Calculated properties

orthorhombic HfSiSn2O8 (space group No. 71) | AM05 | average electron effective mass 0.28 m₀